When a Ge dangling bond (backed by two Si and one Ge) with added H near the interface of SiO2 on relaxed Si0.25Ge0.75(001) (0.9 Å into the Si0.25Ge0.75 from interface 1) is calculated with DFT-r2SCAN (remark: one site in one model; shallow levels aren't counted; a lower structure may be missing), the stable charge across the gap of Si0.25Ge0.75 is 0.00 e.